First-principles data

| Compound | Symmetry | System | Functional | Remark | Result |
|---|---|---|---|---|---|
| Tl3CoCl5 | I4/mcm, tetragonal | Tl_i⁰ defect, simulation box of 36 atoms | r2SCAN+rVV10 | - | total magnetization of the cell 11 μB; largest atomic spin magnetic moment 2.429 μB |
| Cs3IrF6 | C2/m, monoclinic | O_i⁰ defect, simulation box of 30 atoms | PBEsol | - | total magnetization of the cell 2 μB |
| Pd3Sn(100) surface | I4/mmm, tetragonal | 8.1 Å thick | SevenNet-l3i5 (machine-learned potential) | - | surface formation energy 1.2 J/m2 |
| Ga4N3As | Pm, monoclinic | v_As⁰ defect (site 1 of 2), vs. pure elements, 32 atoms/cell | HSE06 | doubtful: it includes the strain energy of another functional's geometry | E_f 0.1 eV |